Crystal & Space group & Case & Method & Result \\
\hline
ordered ZnTe0.5Se0.5 & #160 & Sn-for-Se substitution (Sn(Se)) & the study of a defect (r2SCAN+rVV10, against HSE06's band edges) & defect formation energy E_f (EF at midgap, most favorable chemical potentials) 1.76 eV; formation energy of the defect on its preferred site (Fermi level at midgap, most favourable chemical potentials) 1.76 eV \\
AgHg2GaS4 & #121 & interstitial F (F(i)) & the study of a defect (r2SCAN, against HSE06's band edges) & defect formation energy E_f (EF at midgap, most favorable chemical potentials) 1.13 eV; interstitial formation energy at mid-gap (elemental reference) -1.97 eV \\
c-BN & - & Co-for-B substitution (Co(B)) & the study of a defect (r2SCAN, against HSE06's band edges) & defect formation energy E_f (EF at midgap, most favorable chemical potentials) 5.51 eV \\
NiAs-type MgTe & P63/mmc & As on Te's site & the study of a defect (r2SCAN+rVV10, against HSE06's band edges, with one trapped carrier's self-interaction removed) & defect formation energy E_f (EF at midgap, most favorable chemical potentials) 0.51 eV \\
SrCaZn2As3 & #12 & interstitial S (S(i)) & the study of a defect (r2SCAN, against HSE06's band edges) & defect formation energy E_f (EF at midgap, most favorable chemical potentials) 2.64 eV; interstitial formation energy at mid-gap (elemental reference) 0.22 eV \\
wurtzite-derived orthorhombic ZnSnN2 & #33 & Si-for-Sn substitution (Si(Sn)) & the study of a defect (r2SCAN, against HSE06's band edges) & defect formation energy E_f (EF at midgap, most favorable chemical potentials) 0.62 eV; formation energy of the defect on its preferred site (Fermi level at midgap, most favourable chemical potentials) 0.62 eV \\
CdZnGe2P4 & #82 & Co-for-Ge substitution (Co(Ge)) & the study of a defect (r2SCAN, against HSE06's band edges) & defect formation energy E_f (EF at midgap, most favorable chemical potentials) 1.91 eV; formation energy of the defect on its preferred site (Fermi level at midgap, most favourable chemical potentials) 1.91 eV \\
TeSe3O & #1 & Sb-for-Se substitution (Sb(Se)) & the study of a defect (r2SCAN+rVV10, against HSE06's band edges) & defect formation energy E_f (EF at midgap, most favorable chemical potentials) 1.17 eV \\
vysotskite (PdS) & #84 & interstitial Cu (Cu(i)) & the study of a defect (r2SCAN, against HSE06's band edges) & defect formation energy E_f (EF at midgap, most favorable chemical potentials) 0.25 eV; interstitial formation energy at mid-gap (elemental reference) 0.22 eV \\
LuAl3C3 & #194 & Mg-for-Lu substitution (Mg(Lu)) & the study of a defect (r2SCAN, against HSE06's band edges) & defect formation energy E_f (EF at midgap, most favorable chemical potentials) 0.15 eV \\
FeAsSe & #14 & Co-for-Fe substitution (Co(Fe)) & the study of a defect (r2SCAN, against HSE06's band edges) & defect formation energy E_f (EF at midgap, most favorable chemical potentials) -0.74 eV \\
pseudowollastonite-type SrGeO3 & C2/c & interstitial Cu & the study of a defect (r2SCAN, against HSE06's band edges) & defect formation energy E_f (EF at midgap, most favorable chemical potentials) 0.94 eV; formation energy of interstitial Cu at mid-gap, referenced to elemental Cu 0.94 eV \\